Computed values

1. A-La₂O₃, Zr_La center, charge 0, spin 1/2, about Cs symmetry, nucleus: La with 7 O at 2.36 to 2.69 Å, 4.02 Å from the atom with the most spin, mean of 2 alike: HSE06 (remark: hardly checked against measurements for such a metal; this charge is never the stable one; the isotropic part lacks core polarization) isotropic hyperfine constant a_iso of ¹³⁹La 12.9 MHz, axial component T of the ¹³⁹La A-tensor (A∥ = a_iso + 2T) 0.62 MHz